When the (0 0 1) surface of Sr$_2$Mn(PO$_4$)(P$_2$O$_7$) (space group #14) (top layer a half layer of O, then a half layer of O and P, from the bulk band edges) is calculated with DFT-HSE06, the electron affinity is 5.90 eV.

We ran DFT-r2SCAN on the (1 0 1) surface of silver copper tantalum sulfide AgCu$_2$TaS$_4$ (space group #111) (top layer a half layer of AgCu, then S, from the bulk band edges) and found that its electron affinity is 3.51 eV.